DFT results

orthorhombic Zr2TiN3 in Immm, No. 71 | PET-OMat-S (machine-learned potential) (remark: without LO-TO splitting) | maximum zone-center phonon frequency (no LO-TO splitting) 543 cm⁻¹